Computed values

According to PBEsol on HSE06 geometries, La_Zr in m-O2Zr (charge 0, spin 1/2, about C1 symmetry, nucleus: Zr with 7 O at 2.04 to 2.26 Å, 3.18 Å from the atom with the most spin) (remark: a lower, rearranged state exists; the isotropic part lacks core polarization) has an axial hyperfine parameter b of ⁹¹Zr (defined by A∥ = a + 2b) of 0.10 MHz.

According to r²SCAN on HSE06 geometries, H_i in ordered Hf0.5Zr0.5O2 in Pc (polar orthorhombic phase, Hf and Zr in alternate (001) planes, charge 0, spin 1/2, about C1 symmetry, nucleus: Zr with 7 O at 2.10 to 2.29 Å and 1 H at 2.56 Å, with the most spin) (remark: hardly checked against measurements for such a metal; this charge is never the stable one; the orbital term is left out, and may be large; the isotropic part lacks core polarization; in a test radical the isotropic part was over 25% off the all-electron value) has an axial hyperfine parameter b of ⁹¹Zr (defined by A∥ = a + 2b) of -15.1 MHz.